YCr2Si2 in I4/mmm | r2SCAN | bulk elastic modulus 101 GPa